{"compound": "m-hafnium dioxide", "system": "Ti_{Hf}–Li_{i} center, charge -1, spin 1, about C1 symmetry, nucleus: O with 2 Hf at 2.00 to 2.08 Å, 1 Li at 2.07 Å and 1 Ti at 2.19 Å, 2.19 Å from the atom with the most spin", "method": "PBEsol on HSE06 geometries", "isotropic hyperfine parameter a for ¹⁷O [MHz]": 2.69, "A_dip(¹⁷O) (A∥ = A_iso + 2A_dip) [MHz]": -0.78, "¹⁷O nuclear quadrupole coupling e²Qq/h [MHz]": -0.95, "spin density integrated over the atom's Voronoi cell [electrons]": 0.033}
{"compound": "bixbyite In2O3", "space_group": "Ia-3", "system": "vanadium (V, which isn't a vacancy) on In's site, charge 0, spin 1, on the In site with 6 O at a mean 2.19 Å, about C2 symmetry, nucleus: O with 1 V at 2.07 Å and 3 In at 2.17 to 2.25 Å, 2.07 Å from the atom with the most spin, mean of 2 alike", "method": "HSE06", "oxygen-17 hyperfine interaction tensor eigenvalue closest to zero [MHz]": 0.06, "¹⁷O principal hyperfine coupling constant (middle by magnitude) [MHz]": 2.09, "¹⁷O HFC principal value A_ii (greatest in magnitude) [MHz]": 4.34, "core spin-polarisation contribution to A_iso(¹⁷O) [MHz]": -0.77}
{"compound": "fluorinated (-111) surface of monoclinic HfO2 with 18.3 F atoms per nm²", "system": "reaction Hf(dmae)2* + 2 F* → Hf vacancy + HfF2(dmae)2(g) (dmae = 2-dimethylaminoethoxide) at a top Hf atom (originally bonded to 6 F; already out on the surface, 6.3 Å from its lattice site), surface: rebuilt, cell area: 1.31 nm²", "method": "rev-vdW-DF2//r²SCAN+rVV10", "remark": "not checked against measurements; includes a rearrangement of the surface; the last uptake includes an O atom's return to its site; the surface has many rebuilt forms, and lower ones may exist; the surface is metastable, as it has a lower form", "energy change on desorption of the etch product [eV]": 3.09}
{"compound": "divanadium nitride", "space_group": "P-31m", "system": "lithium impurity atoms dissolved, rich limits from the elemental reference phases or the onset of spontaneous vacancy formation, neglecting secondary compound phases", "method": "PBEsol on r²SCAN geometries", "remark": "the same calculation in r2SCAN missed its lab check; this route is in doubt", "activation energy for V-vacancy-mediated diffusion at equilibrium under V-rich conditions, referenced to the most stable site [eV]": 5.58, "activation energy for V-vacancy-mediated diffusion at equilibrium under N-rich conditions, referenced to the most stable site [eV]": 3.90}
{"compound": "O vacancy in amorphous In–Hf–O with a cation ratio In:Hf of 5:1", "system": "averaged over sites", "method": "DD-PBE0", "remark": "a learned potential made the glass; not checked against measurements; only 8 of 24 sites gave a value; in r2SCAN it would probably ionise first at most sites; a larger cell would probably lower r2SCAN's barrier at most sites", "lowest single-hop vacancy migration barrier, charge 0 [eV]": 1.56}
{"compound": "Si dangling bond with three Si back-bonds in the near-interface region of Si(001) covered by HfO2", "system": "0.6 Å into the Si from interface 1, the upper (001) face of Si against HfO2, total charge 0, reaction: Si• + HCl → Si-Cl + H", "method": "RPBE", "remark": "one path at one site in one model; the bonds that change differ from those named; not checked against measurements", "ΔE_rxn (separated reactants → separated products) [eV]": 2.08}
{"compound": "initially bare Ir(100), after adsorbing 3.4 Cl per nm²", "system": "removal of one surface atom as IrCl3(g), 1.18 nm² cell", "method": "rev-vdW-DF2//r²SCAN+rVV10", "remark": "not checked against measurements; an upper bound", "removal energy of the most easily removed site found, with surface species providing any ligands [eV]": 7.63}
{"compound": "amorphous Ga2O3", "system": "Ga atom (bonded to 5 O at 1.87 to 2.09 Å) (the higher in coupling of 2 such), defect-free, melt-quenched sample 6", "method": "LAK on r²SCAN geometries", "remark": "such values missed their lab check; a learned potential made the glass", "nuclear quadrupole coupling constant C_Q of ⁷¹Ga [MHz]": 22.3}